First-principles data

Task: estimate the HSE06+D3 result for AlGaSeS2 (Cmc2_1).
Answer: net moment 0.00 μB/atom

Task: estimate the AMSET (on r2SCAN's bands) result for ordered Sb2Se2.25S0.75 (P-1).
Answer: mobility of electrons in the cell 36.1 cm²/(V s) and mobility of holes in the cell 9.8 cm²/(V s)

Task: estimate the r2SCAN result for Ag3Pd7 (C2/m) (spin-restricted).
Answer: energy of formation -0.03 eV/atom

Task: estimate the HSE06 with spin-orbit coupling result for RaPd3P2 (C2/m).
Answer: narrowing of HSE06's band gap by spin-orbit coupling 0.00 eV

Task: estimate the r2SCAN+rVV10 result for Ti2AsTe2 (R-3m).
Answer: energy of formation -0.94 eV/atom

Q: What does r2SCAN give for Au2IrBa5 (C2/c)?
A: The density is 6.68 g/cm³, the energy above competing phases is 40 meV/atom, the cohesive energy is 3.49 eV/atom and the states at Fermi level is 0.54 per eV per atom.

Q: What does evGW0 give for Na3SbO4 (sodium orthoantimonate) (P2/c)?
A: The computed band gap is 5.64 eV.

Task: estimate the r2SCAN+U+rVV10 result for V6O11 (P-1).
Answer: energy of formation -2.50 eV/atom
In experiments on it, the formation enthalpy is -4096.8 kJ/mol (298 K).

Task: estimate the HSE06 fit to orders, Monte Carlo result for V2MnAg2BaO8 (P-3) (transition: Curie).
Answer: Curie temperature by the fit to orders in HSE06 2 K

Task: estimate the PBEsol result for ZrTi2S (Cmcm).
Answer: bulk modulus 151 GPa

Task: estimate the r2SCAN result for NiTh2P2 (P6_3/mmc).
Answer: bulk modulus 136 GPa

Q: What does r2SCAN give for GaZnMn2 (I4/mmm)?
A: The density is 7.17 g/cm³, the energy above competing phases is 16 meV/atom, the cohesive energy is 2.86 eV/atom and the states at Fermi level is 0.50 per eV per atom.